First-principles data

With GLLB-SC, we obtain for SSr4Te3 in Pm-3m, cubic a hole effective mass m_h* harmonically averaged over directions of 0.432 mₑ.
With PBEsol, we obtain for As2Be2PSbSi2 in P1, triclinic (remark: doubtful: the gap is so narrow that the bands may be inverted) a hole effective mass m_h* harmonically averaged over directions of 0.243 mₑ.